Simulation summary

According to optB86b-vdW, Y2PtCuAl4 [Amm2] (on the lattice of Sc2PtCuAl4) has a theoretical bandgap energy of 0.0 eV.
According to PBEsol+SOC, FrLuS2 [P63/mmc] has a theoretical bandgap energy of 1.8 eV.
At the DD-RSH-CAM level, NO2 [Im-3, No. 204] (at a pressure of 1 GPa) shows a theoretical bandgap energy of 7.7 eV.
According to hybrid DFT (HSE06), AgRbS4Sb2 [C2, No. 5] (using the RbKSb2S4 cell parameters) (remark: doubtful: a control may not isolate what it is meant to, or may not be quite as described) has a theoretical bandgap energy of 2.3 eV.
At the DFT (r2SCAN) level, AuMg6Zn [I4/mmm, No. 139] shows a theoretical bandgap energy of 0.0 eV.
At the DD-RSH-CAM level, AgTl2AlF6 [Fm-3m] shows a theoretical bandgap energy of 7.0 eV.
At the mTASK level, As2Na2Th [P-3m1, No. 164] (biaxial ε_∥ = +2.4%, (11-20) plane) shows a theoretical bandgap energy of 2.3 eV.
According to DFT (LDA), Sr2OsH6 [Fm-3m] has a theoretical bandgap energy of 2.3 eV.
At the hybrid DFT (HSE06) level, CaPd2Ti [P4/mmm, No. 123] (using the CaTiNi2 cell parameters) shows a theoretical bandgap energy of 0.0 eV.
At the rMGGAC level, Pt2S6Sn [C2/m, No. 12] shows a theoretical bandgap energy of 1.6 eV.
At the DD-r2SCANH level, CdBe7S5Se3 [P3m1] (+1% biaxial strain in the (0001) plane) shows a theoretical bandgap energy of 3.5 eV.
At the DFT (PBEsol) level, Al8Mg [I4/mmm, No. 139] shows a theoretical bandgap energy of 0.0 eV.
At the hybrid DFT (HSE06) level, Cr3Ru [Immm, No. 71] shows a theoretical bandgap energy of 0.0 eV. In the lab, Cr3Ru (Cr3Si type, Pm-3n) shows a band gap of 0 eV (a metal, no gap).
At the hybrid DFT (HSE06) level, IrO2 [P42/mnm] (-3.6% biaxial strain in the (110) plane, other dimensions held) shows a theoretical bandgap energy of 0.0 eV. Experimentally, unstrained IrO2 (rutile, P42/mnm) has a band gap of 0 eV (metallic, no gap).
At the GW (G0W0 from r2SCAN) level, Hg2MgSe5Zn2 [I-4m2, No. 119] shows a theoretical bandgap energy of 1.3 eV.
According to DD-PBE0, AlGaIn2P4 [Pm, No. 6] (-2% [010] uniaxial strain) has a theoretical bandgap energy of 1.6 eV. When unstrained Al0.25Ga0.25In0.5P (alloy, F-43m) is measured, the band gap is 2.25 eV (disordered alloy, at direct-indirect crossover composition).
At the hybrid DFT (HSE06) level, bcc Ba (biaxial ε_∥ = +3%, (001) plane) shows a theoretical bandgap energy of 0.0 eV. In the lab, unstrained Ba (bcc, Im-3m) shows a band gap of 0 eV (a metal, no gap).
According to AM05, CMgY3 [Pm-3m, No. 221] has a theoretical bandgap energy of 0.0 eV.
At the RS-DDH level, InGaO3 [Cmc21] (+1.5% uniaxial strain along [100]) shows a theoretical bandgap energy of 3.9 eV. When unstrained InGaO3 (β-Ga2O3 type, C2/m) is measured, the band gap is 3.3 eV (approximate).
According to DFT (LDA), InPd2Sr [R-3m, No. 166] has a theoretical bandgap energy of 0.0 eV.
According to hybrid DFT (HSE06), AlBaGa3O8Sr [P3, No. 143] has a theoretical bandgap energy of 5.0 eV.
According to hybrid DFT (HSE06), Al2InP3 [I-4m2, No. 119] (+3% [001] uniaxial strain) has a theoretical bandgap energy of 2.1 eV.
According to mTASK, BTe [P-3m1, No. 164] has a theoretical bandgap energy of 2.4 eV.
At the hybrid DFT (HSE06) level, AgCu2Sn2 [P-3m1, No. 164] shows a theoretical bandgap energy of 0.0 eV.
According to DD-RSH-CAM, Ca3SSe2 [Immm, No. 71] has a theoretical bandgap energy of 3.8 eV.
According to DFT (r2SCAN), Ga5N3PAs [Imm2] has a theoretical bandgap energy of 0.0 eV.
According to hybrid DFT (HSE06), Al9NbTi2 [Fmmm, No. 69] has a theoretical bandgap energy of 0.0 eV.
According to hybrid DFT (HSE06), CdMgO5Zn3 [Imm2, No. 44] has a theoretical bandgap energy of 2.2 eV.
At the r2SCAN+D3(BJ) level, AsBr4Sb3Te4 [Cm, No. 8] shows a theoretical bandgap energy of 0.8 eV.
According to hybrid DFT (HSE06), Bi2O3 [R-3c] has a theoretical bandgap energy of 3.1 eV. Experimentally, Bi2O3 (α) has a band gap of 2.85 eV (indirect).
According to sX-LDA, ZrTiPt2Si2 [P-4m2] (-1.5% biaxial strain in the (001) plane) has a theoretical bandgap energy of 1.2 eV.
According to hybrid DFT (HSE06), GaAl4As5 [I-4m2] has a theoretical bandgap energy of 2.1 eV.